Q: What does optB88-vdW//rev-vdW-DF2 give for the reaction cyclo[C(C(CH2)2)CCHC(CH3)CHCH]* → cyclo[C(C(CH)(CH2))CCHC(CH3)CHCH]* + H* on Ru(10-15) (remark: not checked against measurements)?
A: The ΔrE for separately adsorbed species is -0.36 eV.

Q: What does optB88-vdW//r²SCAN+rVV10 give for the reaction MoO2Cl2 → MoO2Cl* + Cl* at a full inhibitor layer of benzenethiol (bound by PhSH → C6H5* + S* + ½ H2; 2.0 per nm²) on bare Mo(110) (1.54 nm² cell) (remark: not checked against measurements; other bonds change too)?
A: The final-state energy with products adsorbed, relative to reactants at infinite separation is -3.39 eV.